First-principles data

Formula, Symmetry, Case, Method, Remark, Result
Ti–O bond rupture upon OH⁻ attack on the Ti-silicate model compound Ti(OH)3-OSi(OH)3 in aqueous media, -, "3 further explicit waters, etchant at 1 mol/L, hydrolysis", ωB97M-V/SMD//B3LYP-D4, "this method missed its lab check; the vibrations don't confirm a saddle; the metal has fewer neighbors than in many solids, so may react far more easily than its film; the metal may hold too few waters; ωB97M-V's barriers on metals are below measured ones; forms with a further bridge, which can be much lower, were left out", gas-phase electronic part of the Gibbs energy barrier at 25 °C 53.1 kJ/mol; continuum solvation part of the Gibbs energy barrier at 25 °C -16.3 kJ/mol; zero-point part of the Gibbs energy barrier at 25 °C 0.0 kJ/mol; thermal enthalpy part of the Gibbs energy barrier at 25 °C -3.7 kJ/mol; entropic (-TΔS) part of the Gibbs energy barrier at 25 °C 8.1 kJ/mol
aqueous [MoO3(C6H4NO2)(OH)]²⁻, -, "distorted octahedral, singlet, ligand bound by 1 carboxyl O and 1 ring N; ligand, in any protonation state: picolinate", ωB97M-V/SMD//B3LYP-D4 with no outer waters, -, intrinsic atomic orbital charge on Mo 1.79 e; intrinsic atomic orbital charge on the picolinate ligand -0.66 e; mean intrinsic atomic orbital charge per oxo ligand -0.83 e; intrinsic atomic orbital charge on the hydroxide ligand -0.63 e; intrinsic atomic orbital charge on the most positive H 0.369 e
amorphous InGaZnO4 quenched at 270 K/ps, -, "In atom (neighbours O at 2.04, 2.08, 2.08 and 2.09 Å; nearest metal In at 3.12 Å; 2.55 Å from the defect) at interstitial H (charge +1; as a hydroxyl; nearest metals Zn at 2.4 Å, In at 2.6 Å, Ga at 2.6 Å, In at 2.8 Å and In at 2.9 Å)", r2SCAN, "such values missed their lab check, which had only other elements; a learned potential made the glass", quadrupole coupling C_Q of ¹¹⁵In -252 MHz; field-gradient asymmetry η 0.50
gaseous Mo(acac)3, -, "10 Pa in 100 Pa of N2, acac: acetylacetonate", unimolecular rate theory on ωB97M(2)//PBE0-D3(BJ), the same calculation in ωB97M-V missed its lab check on main-group rates, log10 of an upper bound on the total one-step unimolecular decomposition rate in s⁻¹ (100 °C) -23.6; log10 of an upper bound on the total one-step unimolecular decomposition rate in s⁻¹ (200 °C) -15.6; log10 of an upper bound on the total one-step unimolecular decomposition rate in s⁻¹ (300 °C) -10.4; log10 of an upper bound on the total one-step unimolecular decomposition rate in s⁻¹ (400 °C) -6.7; temperature at which an upper bound on the total one-step unimolecular decomposition rate reaches 0.01 s⁻¹ 585 °C
Cl on N's site in a stack of orthorhombic Hf0.5Zr0.5O2 between TiN(111) electrodes with 5.6 more O per nm², -, "0.9 Å inside the electrode from interface 1, at a site bonded to 6 Ti, 6.3×10¹³ per cm²", LAK, one site in one model; the oxide holds a little charge at the Fermi level; only its sign was checked against measurements, shift of the electron barrier (positive if the effective work function rises) 0.08 eV
Ni substituting for one Mo atom at a depth of 2.1 Å in Mo(110), -, -, rev-vdW-DF2, this method missed its lab check on pure metals, "substitution energy (Ni taken from ferromagnetic solid Ni, Mo returned to solid Mo) 0.78 eV; segregation energy (from the like site 4.4 Å deep, negative if this site is favored) -0.07 eV"
gallium arsenide, "F-43m, no. 216", "ordered P-for-As substitution (1 per 4 As sites), neutral Ga4As3P cell of symmetry P-43m, in tension along [111], other stresses relaxed", r2SCAN, -, distance between the Ga-P neighbours that the load stretches most (at 0% tensile strain) 2.389 Å; distance between the Ga-P neighbours that the load stretches most (at 1% tensile strain) 2.404 Å; distance between the Ga-P neighbours that the load stretches most (at 2.5% tensile strain) 2.429 Å; distance between the Ga-P neighbours that the load stretches most (at 5% tensile strain) 2.473 Å; distance between the Ga-P neighbours that the load stretches most (at 7.5% tensile strain) 2.527 Å; distance between the Ga-P neighbours that the load stretches most (at 10% tensile strain) 2.587 Å
gallium nitride, "P6_3mc, no. 186", "wurtzite structure, in compression along [10-10], other stresses relaxed", r2SCAN, -, "transverse strain (perpendicular to the load and to [-12-10], at 12% compressive strain) 1.0 %; transverse strain (perpendicular to the load and to [-12-10], at 14% compressive strain) 0.9 %; transverse strain (perpendicular to the load and to [-12-10], at 16% compressive strain) 0.6 %; transverse strain (perpendicular to the load and to [-12-10], at 17% compressive strain) 0.4 %"
surface-bound Al(N(CH3)2)2F on Al3Ta(110) with aluminum termination, -, -, detailed balance with unit sticking on optB88-vdW//rev-vdW-DF2, the same calculation in rev-vdW-DF2 missed its lab check on binding energies, log10 of the desorption rate constant in s⁻¹ (200 °C) -12.5; log10 of the desorption rate constant in s⁻¹ (300 °C) -6.8; log10 of the desorption rate constant in s⁻¹ (400 °C) -2.9
K2Mg5Sn3, "I4/mmm, no. 139", r2SCAN structure, PBEsol + Boltzmann transport with a constant relaxation time, "the same calculation in r2SCAN missed its lab check on Hall coefficients for a constant mean free path; a component's sign depends on the scattering that is assumed; so anisotropic that a polycrystal's value can lie far from the mean; numerically unsure, as it hardly conducts in one direction", ordinary weak-field Hall coefficient at 295 K (negative if electron-like) (field along a) -9.84 ×10⁻¹⁰ m³/C; ordinary weak-field Hall coefficient at 295 K (negative if electron-like) (field along c) 24.7 ×10⁻¹⁰ m³/C; ordinary weak-field Hall coefficient at 295 K (negative if electron-like) (averaged over directions) 1.66 ×10⁻¹⁰ m³/C
"Co–Se pair (neutral atoms, isolated)", -, "lowest electronic state found, spin-unrestricted", scalar-relativistic r2SCAN, -, expectation value of S² (0.6 Å apart) 0.76; expectation value of S² (0.7 Å apart) 0.76; expectation value of S² (0.8 Å apart) 0.76; expectation value of S² (0.9 Å apart) 0.79; expectation value of S² (1 Å apart) 3.75; expectation value of S² (1.1 Å apart) 3.76
clean (0001) face of Al2O3 in the alpha phase, -, "N atom (bonded to 3 Si, and to Al of the surface) of intact adsorbed trisilylamine, coverage 0.73 per nm²", PBEsol ΔSCF on r2SCAN+rVV10 geometries, "not checked against measurements; at best metastable, as a reacted form is lower", core-level N 1s binding-energy shift (relative to N bonded to 3 Si in gaseous SiH3(NSi2H6)) -0.76 eV
gaseous AuF2⁺, -, "triplet, cation of: gold difluoride", B2GP-PLYP-D3(BJ)//ωB97X-D3(BJ), "the singlet is spin-contaminated, so the true gap is probably about twice this", electronic energy of the singlet relative to the triplet 0.12 eV
wurtzite GaN co-doped with Ca (16.7% of cation sites) and Hf (16.7% of cation sites), -, "(0001) film at +2% biaxial strain, one quasi-random Ga32Ca8Hf8N48 cell", r2SCAN, not checked against measurements, static permittivity perpendicular to c (at fixed strain) 11.76; static permittivity along c (at fixed strain) 14.62
amorphous SiO2 with 4.1 OH per 100 Å² of surface, -, "reaction [C2H3O2]* + Hf(NMe2)4 → NMe2* + [C2H3O2]Hf(NMe2)3 (Hf(NMe2)4 = tetrakis(dimethylamido)hafnium) at a full inhibitor layer of acetic acid (bound by AcOH + OH* → C2H3O2* + H2O; 3.4 per nm²), less one molecule per cell,, 1.45 nm² cell", r2SCAN+rVV10, an unconfirmed saddle; one patch of a glass that a learned potential made; the slab has a lower form, reacting Hf-O distance at the transition state 3.33 Å; reacting N-Si distance at the transition state 1.78 Å; reacting Hf-N distance at the transition state 2.57 Å; reacting O-Si distance at the transition state 2.33 Å
bare tungsten(110), -, "reaction Hf(OiPr)4 → C12H27HfO4* + H* (by C-H scission; Hf(OiPr)4 = tetraisopropoxohafnium) at a full inhibitor layer of butanethiol (bound by BuSH → C4H9* + S* + ½ H2; 2.7 per nm²), less one molecule per cell,, 1.48 nm² cell", r2SCAN+rVV10, "an unconfirmed saddle; the inhibitors move aside, over an unknown barrier", Bader charge of the reacting W atom at the transition state 0.24 e; Bader charge of the reacting C atom at the transition state -0.23 e; Bader charge of the reacting H atom at the transition state -0.13 e
Cl_1 on Pt(111), -, -, PBEsol, the same calculation in r2SCAN+rVV10 missed its lab check on barriers, hopping diffusion barrier in the easiest direction 0.369 eV
gas-phase dissociative electron attachment e⁻ + HfF4(NMe3) → HfF4⁻ + NMe3, -, -, B2GP-PLYP-D3(BJ)//ωB97X-D3(BJ), not checked against measurements, thermochemical threshold energy at 0 K 0.92 eV
beta-gallium(III) oxide, "C2/m, no. 12", "substitutional Sr on the Ga site, on the 4i site with 6 O neighbours at a mean 2.00 Å", r2SCAN with HSE06 band edges + a polaron self-interaction correction, such peaks were too low in GaN; this method missed its lab check on levels, emission peak if radiative (electron capture at charge 0) 1.73 eV
gas-phase DEA reaction NbCl4 + e⁻ → NbCl3⁻ + Cl, -, -, r2SCAN-D4//ωB97X-D3(BJ), not checked against measurements, thermochemical threshold energy at 0 K 2.23 eV
the reaction Ru(cymene)(tmm)* → Ru(CH2C(CH)CH2)(cymene)* + H* on Ru(0001) precovered with 5.0 H per nm², -, "1.59 nm² cell, cymene: p-cymene, tmm: trimethylenemethane", r2SCAN+rVV10//rev-vdW-DF2, the same calculation in rev-vdW-DF2 missed its lab check on clean surfaces' barriers; the search may have missed a lower arrangement of the layer; any barrier to entering the layer is left out, energy of the transition state relative to the gas-phase reactant -1.32 eV
diamond cubic silicon, "Fd-3m, no. 227", "complex of a F interstitial defect and a Bi substitutional, charge 0, C3v symmetry, local vibrational mode: the only one, mainly a stretch of Si-F", r2SCAN, -, isotope shift of the harmonic wavenumber (³⁰Si in place of ²⁸Si at a Si 1.72 Å from the defect's F) -6.5 cm-1
"Li–S pair (neutral atoms, isolated)", -, "lowest electronic state found, relative to the separate atoms", scalar-relativistic ωB97M-V, not checked against measurements, interaction energy (0.05 Å apart) 9863.5 eV; interaction energy (0.07 Å apart) 6308.6 eV; interaction energy (0.1 Å apart) 3764.4 eV; interaction energy (0.125 Å apart) 2651.7 eV; interaction energy (0.15 Å apart) 1962.4 eV; interaction energy (0.2 Å apart) 1197.9 eV
gas-phase DEA reaction TiI2 + e⁻ → TiI⁻ + I, -, -, r2SCAN-D4//ωB97X-D3(BJ), not checked against measurements, thermochemical threshold energy at 0 K 2.56 eV
wurtzite AlN with Mg on 25% of the cation sites and Ta on 12.5% of the cation sites, -, "(0001) film at +1% biaxial strain, one quasi-random Al30Mg12Ta6N48 cell, lowest unconstrained path found for polarization reversal in 48 formula units", HSE06 on r2SCAN+rVV10 geometries, -, computed band gap (at the transition state) 2.9 eV
the gas-phase reaction Mg(EtCp)2 + HF → Mg(EtCp)F + EtCpH, -, -, PBE0-D3(BJ), not checked against measurements; the saddle lies below the separated products; the reactants first form a complex; the barrier from the reactants' complex may be much higher, "activation enthalpy at 298 K (one step, from separated reactants) -36.5 kJ/mol; activation entropy at 298 K and 1 bar (one step, from separated reactants) -137 J/(mol K)"
As vacancy close to the interface between Al2O3 and the cation-terminated (001) surface of In0.5Ga0.5As, -, "7.9 Å into the In0.5Ga0.5As from interface 2, the lower cation-terminated (001) face of In0.5Ga0.5As against Al2O3, at a site bonded to 2 Ga + 2 In", HSE06, one site in one model; the defect moves or rebonds away from this site; includes a wider rearrangement of the stack; not converged with the cell's size; this method missed its lab check, effective correlation energy U (charge -2) -0.14 eV
O2(ads) on Rh(111) precovered with cyclopentadienyl (Cp) groups at 1.9 per nm², -, 1.57 nm² cell, rev-vdW-DF2, -, shortest bond from adsorbate O to surface Rh 1.99 Å; O-O bond length within the adsorbate 1.45 Å
the gas-phase dissociative electron attachment e⁻ + GeCl2(py) → GeCl(py) + Cl⁻, -, py: pyridine, r2SCAN-D4//ωB97X-D3(BJ), not checked against measurements, thermochemical threshold energy at 0 K 0.34 eV
4H-SiC, P63mc, "Al on Si's site next to interstitial O, 4H polytype, charge 0, spin 1/2, on the quasi-cubic site of Si, about Cs symmetry, nucleus: C with 3 Si at 1.86 to 1.88 Å and 1 Al at 1.97 Å, 3.07 Å from the atom with the most spin", HSE06, -, principal ¹³C hyperfine value (smallest in size) 25.5 MHz; principal ¹³C hyperfine value (middle in size) 25.7 MHz; principal ¹³C hyperfine value (largest in size) 41.4 MHz; core-polarization part of the isotropic ¹³C hyperfine coupling -5.11 MHz
Ruddlesden-Popper phase Sr3Ti2O7, -, "(001) film clamped to the lattice of LaNiO3, space group Ccce, the ideal Ruddlesden-Popper cell's axes a ≤ b", r2SCAN+rVV10, not checked against measurements, lattice constant a 3.806 Å; lattice constant b 3.806 Å; lattice constant c 20.652 Å; volume per formula unit 149.55 Å³; mean bond angle at the anions that join octahedra 172.9 degrees
interstitial hydrogen near the Si3N4/Si(001) heterointerface, -, "1.0 Å into the Si from interface 1, bonded to 1 N at charge +1, bonded to 1 Si at charge -1", HSE06, one site in one model; one charge is only metastable; this method missed its lab check; includes rebonding, vertical level above valence band of Si (charge 0 to +1) 0.38 eV; relaxation energy after the vertical transition (charge 0 to +1) 0.79 eV; mass-weighted displacement ΔQ between the charge states (+1/0) 5.6 amu^½ Å